Simulation summary

NaSn5Br12 (space group C2/m) by r2SCAN+rVV10 => states at Fermi level with spin-orbit coupling 0.45 per eV per atom
Sc2Pd2Ga3 (space group C2/m) by r²SCAN => formation energy -0.78 eV/atom
YRuRh2Ga4 (space group R-3m) by r²SCAN => mean Bader charge (Y) 1.70 e, mean Bader charge (Ru) -0.60 e, mean Bader charge (Rh) -0.96 e, mean Bader charge (Ga) 0.20 e
Tutton salt Cs2Mn(SO4)2·6H2O by r2SCAN+U => gap slope with pressure -1.1 meV/GPa, calculated gap slope with log volume 0.03 eV, calculated least direct gap slope with log volume -0.09 eV, log moment slope with log volume 0.00, hydrostatic bulk modulus 24.9 GPa